Computed values

| Formula | Symmetry | System | Theory | Result |
|---|---|---|---|---|
| ScNiAl | Imma | (100)-oriented surface, NSP calculation | DFT-r2SCAN | surface energy per unit area 1.76 J/m^2 |
| Y3OsC | Cmcm | - | DFT-PBEsol | volume 20.3 Å^3/atom |
| Y4Pt9Al24 | P-1 | (03-1)-oriented surface | DFT-r2SCAN | work function 4.41 eV |
| Na4Li5Mg6GaSb8O32 | I-4 | - | DFT-HSE06 | calculated minimum direct energy gap 4.19 eV |
| B4AsP3 | P-43m | - | DFT-HSE06 | calculated minimum direct energy gap 1.91 eV |
| CsHf20HTe8 | Pm | - | r²SCAN+rVV10 | area-averaged γ of the equilibrium crystal shape (ECS) 0.41 J/m^2; percentage of total facet area from the dominant form in the equilibrium morphology 78 %; flatness of the equilibrium crystal shape 6.71; crystal elongation from the Wulff construction 1.05; Wulff shape sphericity Ψ 0.54; E_form (5 nm NP) -0.341 eV per atom |
| Hf2NbSi2 | P4/mbm | - | DFT-r2SCAN | net magnetic moment μ 0.00 Bohr magnetons per atom |
| Cu3TaSe2S2 | Cmm2 | - | DFT-HSE06 | calculated E_gap 2.67 eV |